Calculated properties

formula & space group & case & theory & volume [Å³/atom] \\
\hline
Sn2ZrTiO6 & P4/mmm & at 12 GPa & PET-OMAD-S (machine-learned potential) & 12.2 \\